First-principles data

## W(110) (clean surface), reaction Ta(NtBu)(NMe2)3 → Ta(NtBu)(NMe2)2* + NMe2* (Ta(NtBu)(NMe2)3 = (tert-butylimido)tris(dimethylamido)tantalum) at a full inhibitor layer of (dimethylamino)trimethylsilane (bound by SiMe3(NMe2) → SiC5H14N* + ½ H2; 2.0 per nm²), lateral cell area 1.48 nm², under 10 Pa of gas
transition-state theory on r2SCAN+rVV10 results
remark: not checked against measurements; the inhibitors move aside, over an unknown barrier; with estimated vibrations
log10 of the pre-exponential factor for the reaction from the adsorbed state in s⁻¹ at 250 °C: 9.1
log10(k/s⁻¹) from the adsorbed state at 250 °C: -15.7

## an isolated pair of neutral Na and Tl atoms, lowest electronic state found, relative to the separate atoms
scalar-relativistic LDA results
remark: not checked against measurements; lacks spin-orbit coupling, which matters here
pair potential V(r) at r = 0.9 Å: 178.3 eV
pair potential V(r) at r = 1 Å: 115.6 eV
pair potential V(r) at r = 1.1 Å: 74.51 eV
pair potential V(r) at r = 1.2 Å: 48.45 eV
pair potential V(r) at r = 1.3 Å: 31.93 eV
pair potential V(r) at r = 1.4 Å: 21.35 eV

## gas-phase dissociation TeH(iPr) → TeH + iPr
PBE0-D3(BJ)//ωB97X-D3(BJ) results
remark: not checked against measurements
energy required to break the bond at T = 0 K: 1.99 eV

## NF₃ adsorbate on the (101) surface of α-cristobalite SiO₂ with a single silanol coverage of 4.9 per nm², adsorbed as the whole molecule, 0.61 per square nanometre
r2SCAN+rVV10 results
shortest adsorbate-surface N(ads)···Si(surf) contact (non-bonded): 3.38 Å
largest adsorption-induced change in F-N bond length: 0.010 Å